HSE06-D3(BJ)//r2SCAN+rVV10 predicts that the reaction Hf(N2H4)2* + 4 Cl* → Hf vacancy + HfCl4(N2H4)2(g) at a top Hf atom (originally bonded to 4 O and 3 Cl) on chlorinated monoclinic HfO2(-111) surface at a Cl coverage of 9.2 nm⁻² (cell area 1.31 nm²) (remark: not checked against measurements; includes the strain of a crowded layer; may include a rearrangement of the surface) has a desorption energy of the etch product of 2.48 eV.
rev-vdW-DF2//r2SCAN+rVV10 gives the reaction Zr(hfac)2* + 2 F* → Zr vacancy + ZrF2(hfac)2(g) at a top Zr atom (originally bonded to 6 F) on amorphous ZrF4 (1.39 nm² cell) (remark: not checked against measurements; crowded by its periodic images; one site of one small amorphous model) a desorption energy of the etch product of 2.49 eV.
rev-vdW-DF2//r2SCAN+rVV10 predicts that the reaction Zr(hfac)2* + 2 F* → ZrF2(hfac)2(g) at the added Zr atom (originally bonded to 6 F) on β-ZrF4(100) + 1 ZrF4 unit (cell area 1.54 nm²) (remark: not checked against measurements) has a desorption energy of the etch product of 1.70 eV.
ωB97M-V//r2SCAN+rVV10 predicts that the reaction Ga(CO)* + 3 F* → Ga vacancy + GaF3(CO)(g) at a top Ga atom (originally bonded to 3 F and 2 O) on fluorinated β-Ga2O3(010), θ(F) = 11.6 nm⁻² (cell area 1.37 nm²) (remark: not checked against measurements; the surface is metastable, as it has a lower form) has a desorption energy of the etch product of 5.10 eV.
rev-vdW-DF2//r2SCAN+rVV10 predicts that the reaction Hf(SCH3)* + 3 F* → Hf vacancy + HfF3(SCH3)(g) at a top Hf atom (originally bonded to 6 F) on (100) HfF4 (cell area 1.52 nm²) (remark: not checked against measurements) has a desorption energy of the etch product of 3.05 eV.
r2SCAN+rVV10 gives the reaction ZnBr* + F* → Zn vacancy + ZnFBr(g) at a top Zn atom (originally bonded to 4 F and 1 O) on fluorinated wz-ZnO(10-10), 11.9 F nm⁻² (cell area 1.34 nm²) (remark: not checked against measurements; the surface is metastable, as it has a lower form) a desorption energy of the etch product of 2.69 eV.
ωB97M-V//r2SCAN+rVV10 predicts that the reaction Al(CH3)* + 2 F* → Al vacancy + AlF2(CH3)(g) at a top Al atom (originally bonded to 3 O and 3 F) on fluorinated α-Al2O3(0001), θ(F) = 15.3 nm⁻² (cell area 1.37 nm²) (remark: not checked against measurements) has a desorption energy of the etch product of 3.45 eV.
RPBE//r2SCAN+rVV10 predicts that the reaction NiI2* → Ni vacancy + NiI2(g) at a top Ni atom (originally bonded to 5 Cl) on NiCl2(10-14) (1.44 nm² cell) (remark: not checked against measurements) has a desorption energy of the etch product of 0.99 eV.
r2SCAN+rVV10 gives the reaction AlBr2* + F* → AlFBr2(g) at the added Al atom (originally bonded to 5 F) on alpha-AlF3 (01-12) slab with one surplus AlF3 formula unit on the surface (cell area 1.92 nm²) (remark: not checked against measurements; a state may be metastable) a desorption energy of the etch product of 3.11 eV.
r2SCAN+rVV10 gives the reaction Zr(NMe2)3* + F* → Zr vacancy + ZrF(NMe2)3(g) at a top Zr atom (originally bonded to already come out onto the surface, 6.4 Å from its site, and has 6 F) on fluorinated m-ZrO2(-111) with 18.0 F/nm² (for a reconstructed variant of the surface, lateral cell area 1.33 nm²) (remark: not checked against measurements; includes a rearrangement of the surface; the surface has many rebuilt forms, and lower ones may exist; the surface is metastable, as it has a lower form) a desorption energy of the etch product of 2.77 eV.
RPBE//r2SCAN+rVV10 predicts that the reaction Y(C2H5)* + 2 F* → Y vacancy + YF2(C2H5)(g) at a top Y atom (originally bonded to 8 F) on (010) YF3 (cell area 1.66 nm²) (remark: not checked against measurements) has a desorption energy of the etch product of 3.04 eV.
RPBE//r2SCAN+rVV10 predicts that the reaction La(NMe2)3* → La vacancy + La(NMe2)3(g) at a top La atom (originally bonded to 9 F) on LaF3(0001) (1.33 nm² cell) (remark: not checked against measurements; a state may be metastable) has a desorption energy of the etch product of 0.31 eV.
ωB97M-V//r2SCAN+rVV10 predicts that the reaction Mg(NH2)2* → Mg vacancy + Mg(NH2)2(g) at a top Mg atom (originally bonded to 5 Cl) on MgCl2(10-14) (1.56 nm² cell) (remark: not checked against measurements) has a desorption energy of the etch product of 4.37 eV.